Computed values

At the r2SCAN+rVV10 level, one N2 molecule in amorphous Si2N2O (at one cell's bottleneck, in a ring of 8 Si, 6 N and 2 O atoms, centred 1.54 Å from the nearest atom of the undisturbed glass, closest contact N to O 2.27 Å) (remark: a learned potential made the glass; for the intact gas, which may also react with the glass) shows a length of the hop over the barrier of 4.5 Å, a largest net move of an atom of the glass in the hop over the barrier of 0.3 Å, a barrier of that single hop from its shallower side (at coarser settings) of 1.75 eV and a barrier of that single hop from its deeper side (at coarser settings) of 3.75 eV.
According to r2SCAN+rVV10, one CO2 molecule in a-SiOCN containing 11 at.% H (Si<sub>40</sub>O<sub>40</sub>N<sub>18</sub>C<sub>10</sub>H<sub>14</sub> cell) (at one cell's bottleneck, in a ring of 8 Si, 2 C, 1 N and 5 O atoms, centred 1.86 Å from the nearest atom of the undisturbed glass, closest contact C to H 2.35 Å) (remark: the glass is a bond-switching model; for the intact gas, which may also react with the glass) has a length of the hop over the barrier of 4.4 Å, a largest net move of an atom of the glass in the hop over the barrier of 0.9 Å, a barrier of that single hop from its shallower side (at coarser settings) of 0.21 eV and a barrier of that single hop from its deeper side (at coarser settings) of 1.21 eV.
According to r2SCAN+rVV10, one Kr atom in a-Al<sub>2</sub>O<sub>3</sub> (diffusion bottleneck in one simulation cell, ring of 6 Al + 6 O, center 1.17 Å from the nearest unperturbed host atom, closest contact d(Kr–Al) = 2.39 Å) (remark: a learned potential made the glass; bonds of the glass change; a lower path may be missing) has a length of the hop over the barrier of 2.4 Å, a largest net move of an atom of the glass in the hop over the barrier of 2.3 Å, a barrier of that single hop from its shallower side (at coarser settings) of 1.60 eV and a barrier of that single hop from its deeper side (at coarser settings) of 1.92 eV.
At the r2SCAN+rVV10 level, one Ar atom in a-GeS<sub>2</sub> (bottleneck geometry for a single cell: centre to nearest atom of the empty glass 2.17 Å, shortest guest–glass separation Ar···S 3.23 Å) (remark: a learned potential made the glass; the top is approximate, as no saddle converged) shows a length of the hop over the barrier of 6.2 Å, a largest net move of an atom of the glass in the hop over the barrier of 0.5 Å, a barrier of that single hop from its shallower side (at coarser settings) of 0.52 eV and a barrier of that single hop from its deeper side (at coarser settings) of 0.65 eV.
At the r2SCAN+rVV10 level, one Kr atom in hybrid organosilica glass (SiCOH) with CH<sub>2</sub> substituted for one in four bridging oxygens (simulation cell Si<sub>32</sub>C<sub>16</sub>O<sub>48</sub>H<sub>32</sub>) (bottleneck in one cell, ring of 8 Si + 3 C + 5 O, center 1.83 Å from the closest atom of the pristine glass, closest contact d(Kr–H) = 2.37 Å) (remark: the glass is a bond-switching model) shows a length of the hop over the barrier of 8.7 Å, a largest net move of an atom of the glass in the hop over the barrier of 0.6 Å, a barrier of that single hop from its shallower side (at coarser settings) of 1.07 eV and a barrier of that single hop from its deeper side (at coarser settings) of 1.14 eV.
At the r2SCAN+rVV10 level, one H2 molecule in a-Si<sub>3</sub>N<sub>4</sub> (diffusion bottleneck in one simulation cell, ring of 4 Si + 4 N, center 1.8 Å from the nearest unperturbed host atom, closest contact d(H–Si) = 1.87 Å) (remark: a learned potential made the glass; for the intact gas, which may also react with the glass) shows a length of the hop over the barrier of 6.1 Å, a largest net move of an atom of the glass in the hop over the barrier of 0.4 Å, a barrier of that single hop from its shallower side (at coarser settings) of 1.41 eV and a barrier of that single hop from its deeper side (at coarser settings) of 2.36 eV.
According to r2SCAN+rVV10, one NH3 molecule in hydrogen-free silicon oxycarbide glass with 9 atomic percent carbon (simulated as Si<sub>42</sub>C<sub>10</sub>O<sub>64</sub>) (at one supercell's bottleneck, ringed by 14 Si, 2 C and 12 O atoms and centred 2.97 Å from the nearest atom of the empty host, with a closest H–O contact of 2.45 Å) (remark: the glass is a bond-switching model; for the intact gas, which may also react with the glass; a lower path may be missing) has a length of the hop over the barrier of 3.8 Å, a largest net move of an atom of the glass in the hop over the barrier of 0.3 Å, a barrier of that single hop from its shallower side (at coarser settings) of 0.46 eV and a barrier of that single hop from its deeper side (at coarser settings) of 0.53 eV.
According to r2SCAN+rVV10, one NH3 molecule in hydrogenated amorphous silicon (a-Si:H) containing 10% hydrogen (H<sub>12</sub>Si<sub>108</sub> supercell) (one simulation cell's bottleneck, ring of 17 Si atoms, centered 0.81 Å from the closest atom of the pristine glass, closest contact H···H = 1.64 Å) (remark: a learned potential made the glass; for the intact gas, which may also react with the glass) has a length of the hop over the barrier of 5.6 Å, a largest net move of an atom of the glass in the hop over the barrier of 0.2 Å, a barrier of that single hop from its shallower side (at coarser settings) of 1.17 eV and a barrier of that single hop from its deeper side (at coarser settings) of 1.28 eV.
At the r2SCAN+rVV10 level, one HCl molecule in amorphous SiO<sub>2</sub> with one OH group per six Si atoms (Si<sub>36</sub>O<sub>75</sub>H<sub>6</sub> model) (in the ring of 7 Si and 7 O forming one cell's limiting constriction, whose centre lies 2 Å from the nearest atom of the undistorted network, shortest contact 1.82 Å for H···O) (remark: the glass is a bond-switching model; a lower path may be missing) shows a length of the hop over the barrier of 4.6 Å, a largest net move of an atom of the glass in the hop over the barrier of 1.5 Å, a barrier of that single hop from its shallower side (at coarser settings) of 0.58 eV and a barrier of that single hop from its deeper side (at coarser settings) of 1.53 eV.
According to r2SCAN+rVV10, one CO2 molecule in borophosphosilicate glass with three B and two P to 14 Si (modelled as Si28B6P4O75) (at one cell's bottleneck, in a ring of 5 Si, 1 B, 1 P and 7 O atoms, centred 2.19 Å from the nearest atom of the undisturbed glass, closest contact O to B 2.41 Å) (remark: the glass is a bond-switching model) has a length of the hop over the barrier of 6.7 Å, a largest net move of an atom of the glass in the hop over the barrier of 0.2 Å, a barrier of that single hop from its shallower side (at coarser settings) of 0.89 eV and a barrier of that single hop from its deeper side (at coarser settings) of 0.94 eV.
At the r2SCAN+rVV10 level, one H2O molecule in amorphous Si<sub>44</sub>O<sub>66</sub> cell representing SiOₓ at x = 1.5 (in the ring of 8 Si and 6 O forming one cell's limiting constriction, whose centre lies 2.11 Å from the nearest atom of the undistorted network, shortest contact 1.64 Å for H···O) (remark: the glass is a bond-switching model) shows a length of the hop over the barrier of 3.0 Å, a largest net move of an atom of the glass in the hop over the barrier of 0.6 Å, a barrier of that single hop from its shallower side (at coarser settings) of 0.48 eV and a barrier of that single hop from its deeper side (at coarser settings) of 0.94 eV.
According to r2SCAN+rVV10, one Kr atom in FSG (SiOF) with 7 at.% F (modeled as Si<sub>36</sub>F<sub>8</sub>O<sub>68</sub>) (in the ring of 7 Si and 7 O forming one cell's limiting constriction, whose centre lies 2.02 Å from the nearest atom of the undistorted network, shortest contact 2.79 Å for Kr···O) (remark: the glass is a bond-switching model) has a length of the hop over the barrier of 5.3 Å, a largest net move of an atom of the glass in the hop over the barrier of 0.4 Å, a barrier of that single hop from its shallower side (at coarser settings) of 0.40 eV and a barrier of that single hop from its deeper side (at coarser settings) of 1.53 eV.
According to r2SCAN+rVV10, one Xe atom in amorphous Si<sub>44</sub>N<sub>62</sub>H<sub>26</sub> (a model of SiN:H at 20 at.% H concentration) (diffusion bottleneck in one simulation cell, ring of 7 Si + 7 N, center 1.38 Å from the nearest unperturbed host atom, closest contact d(Xe–H) = 2.28 Å) (remark: the glass is a bond-switching model; bonds of the glass change) has a length of the hop over the barrier of 3.8 Å, a largest net move of an atom of the glass in the hop over the barrier of 3.0 Å, a barrier of that single hop from its shallower side (at coarser settings) of 0.31 eV and a barrier of that single hop from its deeper side (at coarser settings) of 4.99 eV.
According to r2SCAN+rVV10, one N2 molecule in amorphous HfSiO4 (at one cell's bottleneck, in a ring of 3 Hf, 4 Si and 7 O atoms, centred 1.52 Å from the nearest atom of the undisturbed glass, closest contact N to Hf 2.27 Å) (remark: a learned potential made the glass) has a length of the hop over the barrier of 4.9 Å, a largest net move of an atom of the glass in the hop over the barrier of 0.5 Å, a barrier of that single hop from its shallower side (at coarser settings) of 1.35 eV and a barrier of that single hop from its deeper side (at coarser settings) of 1.98 eV.
According to r2SCAN+rVV10, one Cl2 molecule in densified glassy SiO<sub>2</sub> (in the ring of 9 Si and 9 O forming one cell's limiting constriction, whose centre lies 1.83 Å from the nearest atom of the undistorted network, shortest contact 2.48 Å for Cl···O) (remark: the glass is a bond-switching model; for the intact gas, which may also react with the glass) has a length of the hop over the barrier of 2.7 Å, a largest net move of an atom of the glass in the hop over the barrier of 0.8 Å, a barrier of that single hop from its shallower side (at coarser settings) of 0.43 eV and a barrier of that single hop from its deeper side (at coarser settings) of 2.52 eV.
According to r2SCAN+rVV10, one H2 molecule in a-Ta<sub>2</sub>O<sub>5</sub> (in the ring of 5 Ta and 5 O forming one cell's limiting constriction, whose centre lies 1.48 Å from the nearest atom of the undistorted network, shortest contact 2.12 Å for H···O) (remark: a learned potential made the glass) has a length of the hop over the barrier of 3.8 Å, a largest net move of an atom of the glass in the hop over the barrier of 0.3 Å, a barrier of that single hop from its shallower side (at coarser settings) of 0.40 eV and a barrier of that single hop from its deeper side (at coarser settings) of 0.74 eV.
At the r2SCAN+rVV10 level, one NH3 molecule in hydrogenated amorphous silicon carbide (a-SiC:H, 42 at.% H, Si<sub>40</sub>C<sub>44</sub>H<sub>60</sub> cell) (passing through one cell's bottleneck ring (9 Si, 9 C), centered 1.63 Å from the nearest glass atom before insertion, nearest contact H···H = 1.81 Å) (remark: the glass is a bond-switching model) shows a length of the hop over the barrier of 4.0 Å, a largest net move of an atom of the glass in the hop over the barrier of 1.5 Å, a barrier of that single hop from its shallower side (at coarser settings) of 0.45 eV and a barrier of that single hop from its deeper side (at coarser settings) of 1.36 eV.
According to r2SCAN+rVV10, one CO2 molecule in amorphous porous organosilicate (SiCOH) with a 2:3 molar ratio of methyl groups to silicon (Si<sub>27</sub>C<sub>18</sub>O<sub>45</sub>H<sub>54</sub> structural model) (bottleneck geometry for a single cell: centre to nearest atom of the empty glass 2.64 Å, shortest guest–glass separation C···H 2.75 Å) (remark: the glass is a bond-switching model; one of the path's saddles is unconfirmed, so the barrier may be too low; a lower path may be missing) has a length of the hop over the barrier of 2.8 Å, a largest net move of an atom of the glass in the hop over the barrier of 0.3 Å, a barrier of that single hop from its shallower side (at coarser settings) of 0.04 eV and a barrier of that single hop from its deeper side (at coarser settings) of 0.08 eV.
At the r2SCAN+rVV10 level, one N2 molecule in a-SiCN:H with 39 at.% H (modeled as Si<sub>36</sub>N<sub>22</sub>C<sub>28</sub>H<sub>54</sub>) (one cell's permeation bottleneck, inside a 12 Si/5 C/7 N ring, center 1.42 Å from the nearest original glass atom position, tightest contact 2.06 Å from N to H) (remark: the glass is a bond-switching model) shows a length of the hop over the barrier of 7.5 Å, a largest net move of an atom of the glass in the hop over the barrier of 0.2 Å, a barrier of that single hop from its shallower side (at coarser settings) of 1.57 eV and a barrier of that single hop from its deeper side (at coarser settings) of 1.75 eV.
At the r2SCAN+rVV10 level, one CO molecule in hydrogenated amorphous carbon (a-C:H, 36 at.% H, C<sub>96</sub>H<sub>54</sub> cell) (one simulation cell's bottleneck, ring of 21 C atoms, centered 1.32 Å from the closest atom of the pristine glass, closest contact O···H = 2.03 Å) (remark: the glass is a bond-switching model; for the intact gas, which may also react with the glass) shows a length of the hop over the barrier of 5.5 Å, a largest net move of an atom of the glass in the hop over the barrier of 0.4 Å, a barrier of that single hop from its shallower side (at coarser settings) of 0.97 eV and a barrier of that single hop from its deeper side (at coarser settings) of 1.57 eV.
At the r2SCAN+rVV10 level, one H2O molecule in a-Al<sub>2</sub>SiO<sub>5</sub> (at one supercell's bottleneck, ringed by 4 Al, 2 Si and 6 O atoms and centred 1.58 Å from the nearest atom of the empty host, with a closest H–O contact of 1.35 Å) (remark: a learned potential made the glass; for the intact gas, which may also react with the glass; a lower path may be missing) shows a length of the hop over the barrier of 5.0 Å, a largest net move of an atom of the glass in the hop over the barrier of 1.3 Å, a barrier of that single hop from its shallower side (at coarser settings) of 1.57 eV and a barrier of that single hop from its deeper side (at coarser settings) of 2.14 eV.
At the r2SCAN+rVV10 level, one Kr atom in phosphosilicate glass with one P to eight Si (modelled as Si32P4O74) (at one cell's bottleneck, in a ring of 9 Si and 9 O atoms, centred 1.37 Å from the nearest atom of the undisturbed glass, closest contact Kr to O 2.73 Å) (remark: the glass is a bond-switching model) shows a length of the hop over the barrier of 3.6 Å, a largest net move of an atom of the glass in the hop over the barrier of 1.8 Å, a barrier of that single hop from its shallower side (at coarser settings) of 0.32 eV and a barrier of that single hop from its deeper side (at coarser settings) of 0.96 eV.
At the r2SCAN+rVV10 level, one H2 molecule in borosilicate glass (BSG) with 4 B atoms per 15 Si atoms (Si<sub>30</sub>B<sub>8</sub>O<sub>72</sub> cell) (at one supercell's bottleneck, ringed by 6 Si, 2 B and 8 O atoms and centred 2.05 Å from the nearest atom of the empty host, with a closest H–O contact of 2.11 Å) (remark: the glass is a bond-switching model) shows a length of the hop over the barrier of 5.8 Å, a largest net move of an atom of the glass in the hop over the barrier of 0.2 Å, a barrier of that single hop from its shallower side (at coarser settings) of 0.27 eV and a barrier of that single hop from its deeper side (at coarser settings) of 0.51 eV.
According to r2SCAN+rVV10, one He atom in a-AlN (in the ring of 5 Al and 5 N forming one cell's limiting constriction, whose centre lies 1.12 Å from the nearest atom of the undistorted network, shortest contact 2.02 Å for He···N) (remark: a learned potential made the glass; bonds of the glass change) has a length of the hop over the barrier of 2.6 Å, a largest net move of an atom of the glass in the hop over the barrier of 1.1 Å, a barrier of that single hop from its shallower side (at coarser settings) of 0.18 eV and a barrier of that single hop from its deeper side (at coarser settings) of 1.54 eV.
At the r2SCAN+rVV10 level, one NH3 molecule in amorphous carbon-doped silicon oxide (SiCOH) with a methyl/Si molar ratio of one third (represented by Si<sub>30</sub>C<sub>10</sub>O<sub>55</sub>H<sub>30</sub>) (bottleneck geometry for a single cell: centre to nearest atom of the empty glass 1.92 Å, shortest guest–glass separation N···H 2.20 Å) (remark: the glass is a bond-switching model) shows a length of the hop over the barrier of 6.0 Å, a largest net move of an atom of the glass in the hop over the barrier of 0.1 Å, a barrier of that single hop from its shallower side (at coarser settings) of 0.31 eV and a barrier of that single hop from its deeper side (at coarser settings) of 0.32 eV.
At the r2SCAN+rVV10 level, one N2 molecule in a-Si<sub>4</sub>O<sub>5</sub>N<sub>2</sub> (diffusion bottleneck of a single cell, ring with 7 Si, 3 N and 4 O, center 2.13 Å from the nearest atom of the guest-free host, shortest contact d(N–O) = 2.53 Å) (remark: a learned potential made the glass) shows a length of the hop over the barrier of 6.9 Å, a largest net move of an atom of the glass in the hop over the barrier of 0.2 Å, a barrier of that single hop from its shallower side (at coarser settings) of 0.86 eV and a barrier of that single hop from its deeper side (at coarser settings) of 1.14 eV.
At the r2SCAN+rVV10 level, one Ne atom in a-TiO<sub>2</sub> (in the ring of 7 Ti and 7 O forming one cell's limiting constriction, whose centre lies 1.62 Å from the nearest atom of the undistorted network, shortest contact 2.18 Å for Ne···O) (remark: a learned potential made the glass; bonds of the glass change; the barrier is only a lower bound for its path) shows a length of the hop over the barrier of 2.2 Å, a largest net move of an atom of the glass in the hop over the barrier of 0.8 Å, a barrier of that single hop from its shallower side (at coarser settings) of 0.11 eV and a barrier of that single hop from its deeper side (at coarser settings) of 0.12 eV.
According to r2SCAN+rVV10, one Kr atom in a-ZrO<sub>2</sub> (in the ring of 5 Zr and 5 O forming one cell's limiting constriction, whose centre lies 1.68 Å from the nearest atom of the undistorted network, shortest contact 2.55 Å for Kr···O) (remark: a learned potential made the glass; bonds of the glass change; a lower path may be missing) has a length of the hop over the barrier of 3.2 Å, a largest net move of an atom of the glass in the hop over the barrier of 1.2 Å, a barrier of that single hop from its shallower side (at coarser settings) of 0.62 eV and a barrier of that single hop from its deeper side (at coarser settings) of 2.56 eV.